DFT results

Crystal, Case, Functional, Remark, Ionization potential (IP) [eV]
LuOBr, sheet, HISS+SOC, -, 8.2
Bi₂Pb₂S₅, "2D sheet, two layers, turned 180°, S over a deeper S", r2SCAN, -, 6.3
InGaSe2, "sheet, two layers, turned 180°, Se over a hollow", SCAN, doubtful, 5.5
At₂Sn, "2D sheet, two layers, parallel, At over At", HSE06, -, 5.6
GaAlSeS, "sheet, two layers, parallel, Se over S", LDA, doubtful, 5.2
Ca₂In₂S₅, "2D sheet, two layers, parallel, S over a deeper S", rVV10, -, 5.8
STeW, "2D sheet, two layers, turned 180°, S over W", HSE06@PBE, doubtful, 3.3
PbAt2, "sheet, two layers, turned 180°, At over At", HISS+SOC, -, 5.7